| formula | space group | method | energy above rivals in a learned potential, at its own relaxed structures [meV per atom] |
|---|---|---|---|
| monoclinic Li2TeO4 | P2_1/c | the learned potential PET-MAD, at its own relaxed structure and not DFT's | 23 |